Simulation summary

Within r2SCAN, Ga2MgN4Si (space group I-42m) is found to have an elastic constant C13 of 158.5 GPa, an elastic constant C33 of 249.6 GPa, an elastic constant C44 of 170.4 GPa, a Poisson's ratio (Hill average) of 0.259, a longitudinal speed of sound in a polycrystal of 8.564 km/s and a transverse speed of sound in a polycrystal of 4.882 km/s.
PdS2Ti (space group P-6m2) was studied in HSE06, where its elastic constant C13 equals 58.86 GPa, its elastic constant C33 equals 395.6 GPa, its elastic constant C44 equals 14.35 GPa, its Poisson's ratio (Hill average) equals 0.350, its longitudinal speed of sound in a polycrystal equals 5.280 km/s and its transverse speed of sound in a polycrystal equals 2.536 km/s.